formula, space group, theory, result
monoclinic Sc2Hf4In3N3 (scandium hafnium indium nitride), C2/c, r2SCAN, Sc-3d N(EF) per eV per Sc atom 0.37; Hf-5d N(EF) per eV per Hf atom 0.40; In-5s N(EF) per eV per In atom 0.025; In-5p N(EF) per eV per In atom 0.13; N-2p N(EF) per eV per N atom 0.030
tetragonal Mg2Ir4In2B (magnesium iridium indium boride), I4/mmm, r2SCAN, Ir-5d N(EF) per eV per Ir atom 0.31; In-5s N(EF) per eV per In atom 0.058; In-5p N(EF) per eV per In atom 0.16; B-2p N(EF) per eV per B atom 0.19
hexagonal divanadium phosphide (V2P), P-62m, r2SCAN, V-3d N(EF) per eV per V atom 0.48; P-3p N(EF) per eV per P atom 0.048
La6Sb2Te3Se, C2/m, r2SCAN+rVV10, Se-4p N(EF) per eV per Se atom 0.043
monoclinic platinum pentafluoride (PtF5), P2_1/c, r2SCAN+rVV10, Pt-5d N(EF) per eV per Pt atom 1.10; F-2p N(EF) per eV per F atom 0.32
Ba2CuAs2, C2/m, r2SCAN+rVV10, Ba-5d N(EF) per eV per Ba atom 0.015; Cu-3d N(EF) per eV per Cu atom 0.005; As-4s N(EF) per eV per As atom 0.00; As-4p N(EF) per eV per As atom 0.011
CrSb2S6, C2/m, r2SCAN+rVV10, Cr-3d N(EF) per eV per Cr atom 0.19; Sb-5s N(EF) per eV per Sb atom 0.27; Sb-5p N(EF) per eV per Sb atom 0.032; S-3p N(EF) per eV per S atom 0.24
tetragonal Y2Pt3AuAl4 intermetallic, P-4m2, r2SCAN, Y-4d N(EF) per eV per Y atom 0.94; Pt-5d N(EF) per eV per Pt atom 0.28; Au-5d N(EF) per eV per Au atom 0.13; Al-3p N(EF) per eV per Al atom 0.49
trigonal BaLaPt2As2 (barium lanthanum platinum arsenide), P-3m1, r2SCAN, Ba-5d N(EF) per eV per Ba atom 0.094; La-5d N(EF) per eV per La atom 0.17; La-4f N(EF) per eV per La atom 0.044; Pt-5d N(EF) per eV per Pt atom 0.19; As-4s N(EF) per eV per As atom 0.018; As-4p N(EF) per eV per As atom 0.23
Mn2Pt3Cu3, Pmmm, r2SCAN, Mn-3d N(EF) per eV per Mn atom 0.16; Pt-5d N(EF) per eV per Pt atom 0.21; Cu-3d N(EF) per eV per Cu atom 0.072
Ta6Nb3Mo, P21/m, r2SCAN, Ta-5d N(EF) per eV per Ta atom 0.97; Nb-4d N(EF) per eV per Nb atom 1.08; Mo-4d N(EF) per eV per Mo atom 0.67
orthorhombic K2InSb (potassium indium antimonide), Pbcm, r2SCAN+rVV10, In-5s N(EF) per eV per In atom 0.048; In-5p N(EF) per eV per In atom 0.074; Sb-5s N(EF) per eV per Sb atom 0.001; Sb-5p N(EF) per eV per Sb atom 0.11
tetragonal Rh2TiAl intermetallic, I4/mmm, r2SCAN, Rh-4d N(EF) per eV per Rh atom 0.29; Ti-3d N(EF) per eV per Ti atom 0.43; Al-3p N(EF) per eV per Al atom 0.17
tetragonal ScHf2Sn2 intermetallic, P4/mbm, r2SCAN, Sc-3d N(EF) per eV per Sc atom 1.12; Hf-5d N(EF) per eV per Hf atom 0.95; Sn-5s N(EF) per eV per Sn atom 0.007; Sn-5p N(EF) per eV per Sn atom 0.15
hexagonal Er6MnTe2 (erbium manganese telluride), P-62m, r2SCAN+rVV10, Er-5d N(EF) per eV per Er atom 0.63; Mn-3d N(EF) per eV per Mn atom 0.27; Te-5s N(EF) per eV per Te atom 0.005; Te-5p N(EF) per eV per Te atom 0.035
SrIrPdAl5, Imm2, r2SCAN, Sr-4d N(EF) per eV per Sr atom 0.37; Ir-5d N(EF) per eV per Ir atom 0.47; Pd-4d N(EF) per eV per Pd atom 0.15; Al-3p N(EF) per eV per Al atom 0.35
tetragonal ScPt2Ga intermetallic, I4/mmm, r2SCAN, Sc-3d N(EF) per eV per Sc atom 0.19; Pt-5d N(EF) per eV per Pt atom 0.12; Ga-4s N(EF) per eV per Ga atom 0.013; Ga-4p N(EF) per eV per Ga atom 0.18
hexagonal Sc6PtAs2 (scandium platinum arsenide), P-62m, r2SCAN, Sc-3d N(EF) per eV per Sc atom 0.83; Pt-5d N(EF) per eV per Pt atom 0.14; As-4s N(EF) per eV per As atom 0.008; As-4p N(EF) per eV per As atom 0.055
tetragonal Cu6TiVSe8 (copper titanium vanadium selenide), P-4m2, r2SCAN, Cu-3d N(EF) per eV per Cu atom 0.58; Ti-3d N(EF) per eV per Ti atom 0.47; V-3d N(EF) per eV per V atom 0.33; Se-4p N(EF) per eV per Se atom 0.57
monoclinic BaPd2Ga2 intermetallic, C2/c, r2SCAN, Ba-5d N(EF) per eV per Ba atom 0.44; Pd-4d N(EF) per eV per Pd atom 0.19; Ga-4s N(EF) per eV per Ga atom 0.041; Ga-4p N(EF) per eV per Ga atom 0.51
monoclinic MnPtCu4 intermetallic, C2/m, r2SCAN, Mn-3d N(EF) per eV per Mn atom 0.31; Pt-5d N(EF) per eV per Pt atom 0.26; Cu-3d N(EF) per eV per Cu atom 0.10
Sc4Rh2Pt3, C2/m, r2SCAN, Sc-3d N(EF) per eV per Sc atom 0.39; Rh-4d N(EF) per eV per Rh atom 0.28; Pt-5d N(EF) per eV per Pt atom 0.16
hexagonal TbPtIn intermetallic, P-62m, r2SCAN, Tb-5d N(EF) per eV per Tb atom 1.04; Pt-5d N(EF) per eV per Pt atom 0.25; In-5s N(EF) per eV per In atom 0.030; In-5p N(EF) per eV per In atom 0.87
Hf5Si3N, P63/mcm, r2SCAN, Hf-5d N(EF) per eV per Hf atom 0.45; Si-3p N(EF) per eV per Si atom 0.080; N-2p N(EF) per eV per N atom 0.062